r2SCAN run on oxygen at the coincidence-lattice interface of rhodium (111) with the nitrogen-terminated (0001) face of WC-type TaN, substituting for Rh 1.2 Å from the interface plane, one solute atom per 1.00 nm², matched at 16:13 surface cells, rotated by 13.9°, TaN strained by 1.5% and 1.5% (remark: not checked against measurements; an idealized interface, with no sites tried inside the TaN; the solute relaxes over 1 Å off that site) finished: solute trapping energy relative to an interstitial site in bulk Rh, negative if trapped = -0.54 eV